DFT results

Compound & Space group & System & Functional & RPA adsorption energy of CO [eV] \\
\hline
ThCr2Si2-type YIr$_2$Si$_2$ & - & (001) surface, sites: 2 & RPA, on RPBE's structures & -1.12 \\
zirconium diarsenide & No. 140 & (110) surface, sites: 2 & RPA, on RPBE's structures & -0.61 \\